1. zuktamrurite (FeP2), biaxially strained by +4.5% in the (001) plane, cell otherwise fixed: DFT-PBEsol min. optical phonon freq. at Γ (imag. as negative) 195.3 cm-1
2. BaMgPCl [P4/nmm], on the lattice of BaMgAsCl: SCAN theoretical band gap 0.17 eV